DFT results

| Compound | Symmetry | Theory | Remark | Wavenumber of the lowest-lying optical phonon at the Brillouin zone centre (negative if imaginary) [1/cm] |
|---|---|---|---|---|
| NiCuAl2 | P-6m2 | EAM (force field) | doubtful: it relaxed to a cell whose proportions differ from the given one's by over 8% | 65.92 |